Simulation summary

Within DFT-r2SCAN, O5 Pb3 (Cmce, no. 64) is found to have a CBM effective mass of 1.80 m_e.
Cr1 O6 Pa1 Zr1 (P-31c, no. 163) was studied in r2SCAN+U, where its CBM effective mass equals 2.20 m_e.
CeO(SeO4) (C2/c) was studied in DFT-r2SCAN, where its CBM effective mass equals 36.00 m_e.
RhBr3 (P-31c) was studied in r2SCAN+rVV10, where its CBM effective mass equals 2.80 m_e.